DFT results

[HSE06 at r²SCAN's lattice] AlN, C replacing Al (C_Al), defect charge +2, Cs point symmetry: mean distance from C to 3 N neighbours (for the defect's C) = 1.409 Å